* Ca2Pd2Zn (Immm, No. 71): r²SCAN length of lattice vector a 4.247 Å, unit-cell parameter b 5.726 Å, length of lattice vector c 8.724 Å, theoretical density 5.611 g cm⁻³, mean NN distance 2.751 Å, shortest Ca–X distance (X in the first shell) 3.012 Å